Simulation summary

Q: What does r²SCAN give for a (0 1 0)-oriented surface of Y3Ag2Si4 (C2/m) (8.4 Å film)?
A: The work function is 3.62 eV.

Q: What does GLLB-SC give for a 2D slab of monoclinic gallium monotelluride (1 layer)?
A: The hole mass (harmonic mean over directions) is 0.363 m_e.

Task: estimate the HSE06+D3(BJ) result for the neutral tellurium vacancy (site 1 of 3) in Hf2TiTe6 (P-3m1) (36-atom cell, from the pure elements) (remark: doubtful: it includes the strain energy of another functional's geometry).
Answer: formation energy 4.05 eV

Task: estimate the DD-RSH-CAM result for neutral copper in an interstitial position in Sr2ScO3Cl (P4/nmm) (28-atom cell) (remark: doubtful: a hybrid seldom loses a moment, so this one has probably kept a false state from its start).
Answer: net spin moment of the cell 0.000 μB and largest spin moment on one atom 0.000 μB

Task: estimate the PBEsol+D3(BJ) result for Au4C6Se5S (P1) (remark: doubtful: it includes the strain energy of another functional's geometry).
Answer: formation energy 0.42 eV per atom

Q: What does PET-OMAD-S (machine-learned potential) give for I substituting for Se in CaLa2Se4 (I-42d) (1 in 16)?
A: The substitution energy is 0.68 eV.

Task: estimate the GGA-PBEsol result for Sn2Pb3STe4 (Imm2).
Answer: median energy of the optical transitions 1.685 eV

Task: estimate the MN12-SX result for ordered In0.25Ga0.75P (Pm-3m) (remark: doubtful: the k-mesh, or the interpolation on it, may be too coarse).
Answer: density of states within about 0.4 eV of the Fermi level 0.396 states/eV per atom